compound, space group, system, theory, result
MgZrAs2Se6, R-3m, -, r2SCAN+rVV10, density 5.23 g/cm³; energy above competing phases 40 meV/atom; cohesive energy 3.81 eV/atom
CsMn2TeF3, I-4m2, -, r²SCAN, calculated band gap 2.83 eV
ScV2Pd4Sb4, I-42m, (100) facet, r²SCAN, surface energy 1.10 J/m2
BaC2 (barium carbide), P42/mnm, -, r2SCAN+rVV10, magnetic moment 0.00 μB/atom
Si3BP5, Cm, -, r2SCAN+rVV10, density 2.38 g/cm³; energy above competing phases 61 meV/atom; cohesive energy 4.46 eV/atom
VSbO4 (vanadium antimonate), I41md, -, r2SCANh, volume 10.9 Å³/atom
MgFeAlTe4, P3m1, -, r²SCAN, density 4.69 g/cm³; energy above competing phases 90 meV/atom; cohesive energy 3.18 eV/atom
Nb2MnAl5, P4/nmm, -, r²SCAN, shear modulus 97 GPa; Young's modulus 233 GPa
PdTe7O15, P1, -, HSE06+D3, calculated least direct gap 2.24 eV; density 5.96 g/cm³; energy above competing phases 58 meV/atom
Cr(BF4)2, P42/m, -, r2SCAN+U+rVV10, magnetic moment 0.00 μB/atom
TiF2, P42/mnm, -, r²SCAN, shear modulus 23 GPa; Young's modulus 63 GPa
BaIr5B3, C2/c, -, r²SCAN, volume 15.6 Å³/atom